Simulation summary

Within DFT (r2SCAN), B4RuS4 (P1) is found to have a calculated bandgap of 1.91 eV.
Within DFT (r2SCAN), Ti2BCl2 (R-3m) is found to have a calculated bandgap of 0.00 eV.
Within hybrid DFT (HSE06), LiSi2As3 (Cc) is found to have a calculated bandgap of 1.23 eV.
AlCuS3Tl2 (Cm) was studied in r2SCAN+rVV10, where its calculated bandgap equals 0.61 eV.